In$_{4}$ZnS$_{3}$ [P2/c, #13] / PET-OMAD-S (machine-learned potential) / formation energy from the elements: -0.32 eV/atom
InTeS [P2$_{1}$/c, #14] / PET-OMAD-S (machine-learned potential) (remark: doubtful: it relaxed to a cell whose proportions differ from the given one's by over 8%) / formation energy from the elements: -0.37 eV/atom
CoNi$_{3}$Ge$_{2}$Si$_{2}$ [Amm2, #38] / DFT (LDA) (remark: doubtful: it includes the strain energy of another functional's geometry) / formation energy from the elements: -0.38 eV/atom
Ni$_{2}$AlB$_{2}$ [Cmmm, #65] / MACE-MPA-0 (machine-learned potential) / formation energy from the elements: -0.21 eV/atom
AuIn$_{2}$AsS$_{2}$ [I$\bar{4}$m2, #119] / DFT-PBEsol / formation energy from the elements: -0.23 eV/atom
Ba$_{4}$CuAuBi$_{2}$ [P4/mmm, #123] / DFT-PBEsol / formation energy from the elements: -0.66 eV/atom
Hg2SnGeP4 [I-4] / WC / formation energy from the elements: 0.00 eV/atom
RuTeSe [P2/m] / SCAN+rVV10 / formation energy from the elements: -0.38 eV/atom
Au2GaAsSe4 [I-4] / SCAN+rVV10 / formation energy from the elements: -0.04 eV/atom
PbHg$_{4}$Se$_{5}$ [I$\bar{4}$m2, #119] / DFT-r2SCAN / formation energy from the elements: -0.26 eV/atom
CuSiF6 [R-3] / DFT-r2SCAN / formation energy from the elements: -2.76 eV/atom
AuGaTe$_{2}$ [I$\bar{4}$2d, #122] / PET-MAD-S 1.6 (machine-learned potential) / formation energy from the elements: -0.27 eV/atom
LaAu$_{2}$Zn$_{2}$ [I4/mmm, #139] / DFT-PBEsol / formation energy from the elements: -0.55 eV/atom
NbMn2Te6 [C2/m] / rVV10 / formation energy from the elements: -0.22 eV/atom
TiSn$_{2}$Se$_{6}$ [R$\bar{3}$, #148] / r²SCAN+rVV10 (remark: doubtful: it includes the strain energy of another functional's geometry) / formation energy from the elements: -0.67 eV/atom
Hf$_{2}$MoAs$_{6}$ [C222, #21] / DFT-PBEsol / formation energy from the elements: -0.40 eV/atom
Co$_{4}$CuAl$_{3}$ [R$\bar{3}$m, #166] / DFT-PBEsol / formation energy from the elements: -0.41 eV/atom
Cd4AtI7 [Cm] / rVV10 / formation energy from the elements: -0.88 eV/atom
YNiS$_{3}$ [Pnma, #62] / DFT-r2SCAN (remark: doubtful: it includes the strain energy of another functional's geometry) / formation energy from the elements: -1.28 eV/atom
La$_{2}$AuCdSi$_{2}$ [P$\bar{6}$m2, #187] / vdW-DF-cx (remark: doubtful: it includes the strain energy of another functional's geometry) / formation energy from the elements: -0.68 eV/atom
CuAu-ordered copper gallium sulfide / DFT-HSE06 (remark: doubtful: it includes the strain energy of another functional's geometry) / formation energy from the elements: -0.70 eV/atom
La$_{3}$RuPb [Pm$\bar{3}$m, #221] / DFT-PBEsol / formation energy from the elements: -0.39 eV/atom
Hg$_{2}$Sn$_{2}$AsSb$_{3}$ [C2, #5] / DFT-r2SCAN / formation energy from the elements: 0.00 eV/atom
Cd$_{2}$Mg$_{5}$S$_{4}$Se$_{3}$ [R3m, #160] / DFT (LDA) (remark: doubtful: it includes the strain energy of another functional's geometry) / formation energy from the elements: -1.18 eV/atom